Calculated properties

monoclinic Al₂Si₂O₇ in C2/c | rigid-ion Morse (force field) | mean atomic volume 10.3 Å³ per atom
PtPdGe2 in Pmn21 | PET-MAD-S 1.6 (machine-learned potential) | mean atomic volume 16.3 Å³ per atom
trigonal Sn₂S₃Te in P3m1, neutral sulfur on the tin site (S_Sn) (next to 6 S), 24-site supercell | PBE+D3(BJ) | DOS near EF (about ±0.4 eV) 0.285 states/eV per atom
(110) MgAgAs-type TiPtGe surface, film thickness 8.5 Å | SevenNet-l3i5 (machine-learned potential) | surface formation energy 1.38 J m⁻²
monoclinic BaSrSbVO₆ in Pm | PBE | net magnetization 0.07 μ_B/atom
trigonal HfZrSe₂Te₂ in P3̄m1, neutral zirconium on the hafnium site (Zr_Hf), pure-element reservoirs, 24-atom supercell | r2SCAN+rVV10 (remark: doubtful: it includes the strain energy of another functional's geometry) | formation enthalpy -0.21 eV
(110) cubic Ni₂InSn surface in Fm3̄m, film thickness 9.0 Å | vdW-DF-C09 | electron work function 4.35 eV
Ta2WMoS8 in Pmm2, neutral O interstitial, 24-atom cell, from the pure elements | r2SCAN (remark: doubtful: it includes the strain energy of another functional's geometry) | formation enthalpy -0.50 eV
AlGa3P4 in P-42m, Ge substituting for P, under +2.4% of biaxial strain in the (001) plane, 1 in 16 | PBEsol | energy of substitution 1.68 eV
(010) monoclinic PdNiSi₂ surface in P2₁/m, film thickness 10.2 Å | PBE | DOS near EF (about ±0.2 eV) 0.398 states/eV per atom
monoclinic AgGaAsBr in Cc | PBEsol | mean atomic volume 25.9 Å³ per atom
RuNi in C2/m, (100) surface, 12.5 Å film | PBE | electron work function 4.83 eV